Simulation summary

H-decorated C_O defect in the near-interface region of a-Al₂O₃ on bixbyite In₂O₃(001), 2.5 Å past interface 1 into the bixbyite In₂O₃
functional: HISS
remark: one site in one model; a metastable level in HSE06; the passivant doesn't stay bonded at the defect; includes a wider rearrangement of the stack; its depth differs with its charge; the same calculation in HSE06 missed its lab check
ε(+4/+3) above E_V of bixbyite In₂O₃: 1.43 eV